Within PET-MAD-S 1.6 (machine-learned potential), a neutral H interstitial in La9ScSn2 in P4/mmm (24-atom cell, from the pure elements) is found to have a defect formation enthalpy ΔHf of -0.9 eV.